First-principles data

compound; symmetry; case; method; result
gallium monoarsenide (GaAs); -; As_Ga, optimal growth conditions for forming the defect; r²SCAN with HSE06 band edges; "E_form at the VBM (q = +2) 0.53 eV; E_form at the VBM (q = +1) 0.83 eV; E_form at the VBM (q = 0) 1.56 eV; E_form at the VBM (q = -1) 3.21 eV; E_form at the VBM (q = -2) 5.17 eV"
Ti4IrAg; P4/mmm; (1 0 0) slab, top layer half a plane of Ti2Ag, then Ti2Ir; r2SCAN; WF 3.4 eV